{"compound": "Ti3ZrC2S2", "space_group": "P3m1, No. 156", "method": "r²SCAN", "compression modulus [GPa]": 182}
{"compound": "MgCaSbI", "space_group": "R-3m, No. 166", "method": "MACE-MPA-0+D3(BJ) (machine-learned potential)", "lowest Γ-point phonon frequency excluding acoustic modes (imaginary reported as negative) [cm-1]": 33.47}
{"compound": "Al5Cu2Co2Ir", "space_group": "C2/m, No. 12", "system": "gallium substituting for aluminum (next to 3 Al, 3 Co, 3 Cu and 2 Ir), sublattice concentration 1/15", "method": "GGA-PBEsol", "average DOS within approximately ±0.4 eV of the Fermi level [states/eV per atom]": 0.477}
{"compound": "SnSi3C", "space_group": "Imm2, No. 44", "system": "(010) face, 5.6 Å slab", "method": "HSE", "remark": "doubtful: it includes the strain energy of another functional's geometry", "surface energy γ [J m-2]": 1.35}
{"compound": "Al3NiRhIr", "space_group": "P3m1, No. 156", "system": "mercury substituting for aluminum (next to 3 Ir, 2 Ni and 3 Rh), sublattice concentration 1/18", "method": "r²SCAN+SOC", "average DOS within approximately ±0.4 eV of the Fermi level [states/eV per atom]": 0.476}
{"compound": "Rh2Sc3", "space_group": "P-3m1, No. 164", "method": "PBEsol+DMFT", "maximum PM-phase persistent d-shell moment [μ_B]": 0.028, "maximum equal-time d-shell moment [μ_B]": 1.159, "QP mass enhancement": 1.007}
{"compound": "CuAu3Mg4", "space_group": "R-3m, No. 166", "system": "platinum substituting for gold (14-fold site), sublattice concentration 1/12", "method": "r²SCAN", "average DOS within approximately ±0.4 eV of the Fermi level [states/eV per atom]": 0.265}
{"compound": "Ga5YLa4", "space_group": "P4/mmm, No. 123", "system": "(110) face, 5.2 Å slab", "method": "GGA-PBEsol", "E_vac − E_F [eV]": 2.86}
{"compound": "Al4Ir5Ta", "space_group": "P4/mmm, No. 123", "system": "niobium substituting for tantalum, sublattice concentration 1/4", "method": "r²SCAN", "substitutional energy [eV]": 0.03}
{"compound": "AuAgIn", "space_group": "P4/nmm", "system": "(100) surface, 8.9 Å film", "method": "r²SCAN", "remark": "doubtful", "average DOS within approximately ±0.2 eV of the Fermi level [states/eV per atom]": 0.294}
{"compound": "GaIn7Se5S3", "space_group": "P3m1, No. 156", "method": "rVV10", "theoretical HOMO-LUMO gap [eV]": 0.094}
{"compound": "InAuHf", "space_group": "I4/mmm, No. 139", "system": "neutral indium vacancy, 30 atoms per supercell", "method": "SG4", "average DOS within approximately ±0.4 eV of the Fermi level [states/eV per atom]": 0.450}
{"compound": "AlFeMn2", "space_group": "Fm-3m, No. 225", "method": "PET-OMat-S (machine-learned potential)", "remark": "not the ground state", "V/N [Å³/atom]": 12.2}
{"compound": "CdLiAgSiSe2S2", "space_group": "P1, No. 1", "method": "GGA-PBEsol", "50th-percentile optical transition energy [eV]": 5.229, "excess enthalpy over a mechanical mixture of I-4 AgLiCdSiS4 and I-4 AgLiCdSiSe4 [meV per atom]": 0.920}
{"compound": "Sc2Zr2Ag", "space_group": "I4/mmm", "method": "GGA-PBEsol", "elastic stiffness constant C33 [GPa]": 110.2, "elastic stiffness constant C44 [GPa]": 51.58, "Voigt-Reuss-Hill Poisson ratio ν_VRH": 0.325, "longitudinal wave speed c_L in a polycrystal [km s⁻¹]": 4.675, "polycrystalline transverse sound velocity [km s⁻¹]": 2.380, "Θ_D (elastic) [K]": 286.9}
{"compound": "CuFe2Zr3", "space_group": "P4/mmm, No. 123", "method": "PET-OMat-S (machine-learned potential)", "V/N [Å³/atom]": 16.4}